{"formula": "amorphous indium zinc oxide with an atomic In:Zn ratio of 1:1", "case": "O atom (neighbours Zn at 1.92 Å (which has 4 O), In at 2.15 Å (5 O), In at 2.39 Å (6 O), In at 2.41 Å (6 O)), sample 4, generated by quenching, no defect introduced", "xc": "r2SCAN ΔSCF", "remark": "not checked against measurements; a learned potential made the glass", "O 1s chemical shift in binding energy, referenced to the average of all O sites in the defect-free film [eV]": -0.37}
{"formula": "dehydrated amorphous SiO2 with strained, exposed Si sites and 1.4 free OH/nm²", "case": "O atom (in C3H6O; bonded to C, and to Si of the surface) of reacted acetone (inserted into a surface Si-O bond), adsorbed at an areal density of 0.69/nm²", "xc": "PBEsol ΔSCF on r2SCAN+rVV10 geometries", "remark": "not checked against measurements; one small patch, and a learned potential made the glass; the surface is metastable, as it has a lower form; other products may be lower", "core-level O 1s binding-energy shift (relative to O bonded to C in gaseous acetone) [eV]": 0.10}
{"formula": "amorphous InGaZnO4 (cooled at 3 K/ps)", "case": "O atom (neighbours Ga at 1.84 Å (which has 4 O), Ga at 1.86 Å (4 O), Zn at 2.07 Å (5 O); H at 2.27 Å; 2.27 Å from the defect) at interstitial H (charge -1; as H on metal; nearest metals In at 1.8 Å, Ga at 1.9 Å, Ga at 2.5 Å, Ga at 2.8 Å and In at 3.8 Å)", "xc": "r2SCAN ΔSCF", "remark": "not checked against measurements; a learned potential made the glass; usually not the lowest form at this charge; includes a lasting rearrangement of the glass; without the cell's charged background, about 0.2 eV higher per unit of positive charge", "O 1s chemical shift in binding energy, referenced to the average of all O sites in the defect-free film [eV]": -0.09}
{"formula": "hydroxylated monoclinic ZrO2(-111) surface (4.5 bridging OH/nm²)", "case": "O atom (in ClMoO2; bonded to Mo, and to Zr of the surface; one of 2 alike) of the adsorbed product of the step O-H* + MoO2Cl2 → O-MoO2Cl* + HCl, adsorbed at an areal density of 0.75/nm²", "xc": "HSE06 ΔSCF on r2SCAN+rVV10 geometries", "remark": "not checked against measurements; the product may have lower forms", "ΔE_B(O 1s) relative to Mo-bonded O in MoO2Cl2 gas [eV]": -2.90}
{"formula": "amorphous In-Ga-Zn-O (In:Ga:Zn = 1:1:2)", "case": "random atom, no defects", "xc": "r2SCAN ΔSCF", "remark": "not checked against measurements; a learned potential made the glass", "average O 1s binding energy shift of the 4 O atoms coordinated by 2 In, 1 Ga and 1 Zn, with respect to the O average in the defect-free film [eV]": 0.08, "ΔE_B(O 1s) averaged over the 3 sites with a first coordination shell of 2 In and 2 Zn, measured from the mean O value in the film without defects [eV]": -0.15, "average O 1s binding energy shift of the 7 O atoms coordinated by 1 In, 1 Ga and 1 Zn, with respect to the O average in the defect-free film [eV]": -0.22, "average O 1s binding energy shift of the 4 O atoms coordinated by 1 In, 1 Ga and 2 Zn, with respect to the O average in the defect-free film [eV]": -0.14, "ΔE_B(O 1s) averaged over the 8 sites with a first coordination shell of 1 In and 3 Zn, measured from the mean O value in the film without defects [eV]": -0.16, "site-averaged O 1s CLS in 4-fold zinc coordination (3 sites, site BE minus mean O BE in the defect-free film) [eV]": -0.02}
{"formula": "amorphous indium gallium oxide with an atomic In:Ga ratio of 1:1", "case": "O atom (neighbours Ga at 1.84 Å (which has 5 O), In at 2.10 Å (5 O), In at 2.14 Å (6 O)), sample 2, generated by quenching, no defect introduced", "xc": "r2SCAN ΔSCF", "remark": "not checked against measurements; a learned potential made the glass", "O 1s chemical shift in binding energy, referenced to the average of all O sites in the defect-free film [eV]": 0.12}
{"formula": "a-Y2O3/a-SiO2 stack", "case": "O atom (bonded to 5 Y at 2.17 to 2.79 Å; 5.0 Å into the amorphous Y2O3 from the interface) in a stack", "xc": "HSE06 ΔSCF", "remark": "atoms' shifts narrowly missed their lab check; one small model of the interface", "O 1s core-level shift with respect to the mean binding energy in the a-Y2O3 interior [eV]": 0.28}
{"formula": "ordered Hf0.5Zr0.5O2", "sg": "#7", "case": "complex formed by a hydrogen interstitial defect and an yttrium-for-zirconium substitution, polar orthorhombic phase, Hf and Zr in alternate (001) planes, charge 0, atom: O with 1 H at 0.98 Å, 2 Hf at 2.14 to 2.22 Å and 1 Y at 2.41 Å, 1.0 Å from the defect", "xc": "PBEsol ΔSCF on r2SCAN geometries", "remark": "such values missed their lab check", "O 1s core-level shift relative to the same site in the perfect crystal [eV]": 2.17, "ΔE_B(O 1s) relative to the perfect-crystal O site average [eV]": 1.94}